{"formula": "AgCuIn2Te4 (100) surface", "sg": "#121", "case": "12.6 Å thin film", "xc": "hybrid DFT (HSE06)", "ionization energy [eV]": 5.66}
{"formula": "GeS7Ta4", "sg": "#160", "case": "widely separated impurity pair", "xc": "rVV10", "density of states within about 0.4 eV of the Fermi level [states/eV per atom]": 0.555, "interaction energy of the pair (negative for attraction) [eV]": -0.585}
{"formula": "AsC2PTi4", "sg": "#187", "xc": "DFT (PBEsol)", "density of states within about 0.2 eV of the Fermi level [states/eV per atom]": 0.578, "shear modulus (Hill average) [GPa]": 86.71, "Young's modulus (Hill average) [GPa]": 225.7, "elastic constant C11 [GPa]": 248.8, "elastic constant C12 [GPa]": 160.3, "elastic constant C13 [GPa]": 141.0}
{"formula": "CuIr2Nb", "sg": "#139", "xc": "DFT (PBEsol)", "bulk modulus [GPa]": 282}
{"formula": "ordered Cd0.5Zn0.5O (110) surface", "sg": "#36", "case": "9.1 Å thin film", "xc": "WC", "remark": "doubtful: the cells may differ in a second way, such as a distortion that only some of them made, so their differences needn't come from the stated change", "electron affinity [eV]": 4.74}
{"formula": "HfSbTe", "sg": "Immm", "xc": "TM", "density of states within about 0.2 eV of the Fermi level [states/eV per atom]": 0.174}
{"formula": "zinc-blende CdSe", "sg": "F-43m", "xc": "DFT (PBEsol)", "hole mass (harmonic mean over directions) [m_e]": 0.132, "lab value": "CdSe (P63mc): hole mass = 0.6 m_e (density-of-states)"}
{"formula": "MnNNi2Pt", "sg": "#123", "case": "Cd_Mn defect, substituted fraction x = 1/8", "xc": "SevenNet-0 (machine-learned potential)", "substitution energy [eV]": 1.79}
{"formula": "Mg6NSi2", "sg": "#225", "xc": "DFT (r2SCAN)", "lattice constant a [Å]": 8.462}
{"formula": "CScSnZr", "sg": "#187", "case": "neutral Zr_Sc defect, 32-site supercell", "xc": "DFT (r2SCAN)", "density of states within about 0.4 eV of the Fermi level [states/eV per atom]": 0.322}
{"formula": "CoGa5Rh4 (110) surface", "sg": "#123", "case": "4.2 Å thin film", "xc": "PBEsol+DMFT", "largest lasting moment of a d shell in the paramagnet [μB]": 0.870, "largest instantaneous moment of a d shell [μB]": 1.572, "mass enhancement of the quasiparticles": 1.795}
{"formula": "ClCsF2 (010) surface", "sg": "#58", "case": "7.6 Å thin film", "xc": "DFT (r2SCAN)", "electron affinity [eV]": 2.90}
{"formula": "CoGe2IrLa", "sg": "#119", "case": "neutral La_Ir defect, 25-site supercell", "xc": "r2SCAN+rVV10", "density of states within about 0.4 eV of the Fermi level [states/eV per atom]": 0.560}
{"formula": "Hg2STe2Zn (100) surface", "sg": "#119", "case": "6.5 Å thin film", "xc": "HSEsol", "remark": "doubtful: it includes the strain energy of another functional's geometry", "surface energy [J/m2]": 0.27}
{"formula": "CoPtSn8", "sg": "#21", "xc": "MACE-MPA-0 (machine-learned potential)", "formation energy [eV/atom]": -0.17}
{"formula": "scandium niobate", "sg": "#15", "xc": "DFT (PBEsol)", "formation energy [eV/atom]": -3.13}
{"formula": "BiO5SrV", "sg": "#2", "case": "F_O defect (site 3 of 5), substituted fraction x = 1/20", "xc": "DFT (PBEsol)", "computed gap between filled and empty levels [eV]": 0.000}
{"formula": "MgZnSn3O8", "sg": "Cm", "case": "neutral Sn vacancy (site 2 of 2), 26-atom cell", "xc": "DFT (PBEsol)", "net spin moment of the cell [μB]": 4, "largest spin moment on one atom [μB]": 0.764}
{"formula": "GaSr3Zn2", "sg": "#164", "xc": "TM", "remark": "doubtful: it includes the strain energy of another functional's geometry", "formation energy [eV/atom]": -0.16}
{"formula": "Bi3Te4", "sg": "R-3m", "xc": "HSE06+D3(BJ)", "computed band gap [eV]": 0.00}
{"formula": "Ta2Mo4C5", "sg": "P1", "xc": "hybrid DFT (HSE06)", "remark": "doubtful: it includes the strain energy of another functional's geometry", "formation energy [eV/atom]": -0.25}
{"formula": "RuPtAl2", "sg": "P4/mmm", "case": "neutral Al vacancy, 32-atom cell, from the pure elements", "xc": "hybrid DFT (HSE06)", "remark": "doubtful: it includes the strain energy of another functional's geometry", "formation energy [eV]": 3.18}
{"formula": "Pt6SiY2", "sg": "#166", "xc": "hybrid DFT (HSE06)", "remark": "doubtful: it includes the strain energy of another functional's geometry", "formation energy [eV/atom]": -1.27}
{"formula": "F6MgMn2", "sg": "#148", "xc": "r2SCAN+rVV10", "volume [Å³/atom]": 14.2}
{"formula": "NdVO4", "sg": "I41/amd", "xc": "DFT (PBEsol)", "density of states within about 0.4 eV of the Fermi level [states/eV per atom]": 0.993, "spin polarisation near the Fermi level [%]": 99.98, "largest spin moment on one atom [μB]": 2.867}
{"formula": "barium aluminum tantalate", "sg": "#225", "case": "neutral Ta_Al defect, 40-atom supercell, elemental reference states", "xc": "MACE-MPA-0 (machine-learned potential)", "formation energy [eV]": 1.39}
{"formula": "Ta5Mo4Pt", "sg": "P4/mmm", "xc": "PET-OMAD-S (machine-learned potential)", "bulk modulus [GPa]": 223}
{"formula": "Fe2Si2Zr (100) surface", "sg": "#139", "case": "7.6 Å thin film", "xc": "optB88-vdW", "density of states within about 0.2 eV of the Fermi level [states/eV per atom]": 0.863, "spin polarisation near the Fermi level [%]": -33.77, "largest spin moment on one atom [μB]": 1.540}
{"formula": "ZnInAsTe", "sg": "R3m", "case": "(11-20) surface, 6.4 Å film", "xc": "HSEsol+SOC", "ionization energy [eV]": 5.46}
{"formula": "SiTaW", "sg": "#62", "case": "neutral Ta_Si defect, 24-site supercell", "xc": "DFT (PBEsol)", "density of states within about 0.4 eV of the Fermi level [states/eV per atom]": 0.564}
{"formula": "CGe2Si5 (010) surface", "sg": "#8", "case": "3.7 Å thin film", "xc": "r2SCAN+D3(BJ)+SOC", "electron affinity [eV]": 4.59}
{"formula": "Hf3In2PdPt2Zn", "case": "(010)-oriented slab, thickness ≈ 13 Å, indexed as {10-10} in the underlying hexagonal cell", "xc": "hybrid DFT (HSE06)", "density of states within about 0.2 eV of the Fermi level [states/eV per atom]": 0.450}